DFT (r2SCAN) run on L21 Co2TiSi, (100) facet, top layer a half layer of Co, then TiSi finished: outer atoms move out from slab middle (Co) = -0.20 Å